First-principles data

Formula  Space group  Case  Theory  Isotropic part of the surface stress tensor (positive for tension) [N/m]
Mg4NiPt3  I4/mmm  (100) surface, ending in Mg4NiPt3 over Mg4NiPt3  r2SCAN  1.9
NbHf4C5  R-3m  (0001)-oriented surface, terminated by half a plane of Nb, with C beneath  r2SCAN  -2.3